Calculated properties

We ran r2SCAN+rVV10 on a free-standing (001) slab of polar orthorhombic (Pca21) HfO2 with 6 cation layers (polar axis c, 1×2 cell, with 2 × (OH⁻ added on the positive face and H⁺ added on the negative face), doped with 1 Zr for Hf per 52 Å² cell, dopants in the middle layers) (remark: not checked against measurements) and found that its solution energy (taking up monoclinic ZrO2 and giving off monoclinic HfO2) is -0.019 eV per Zr.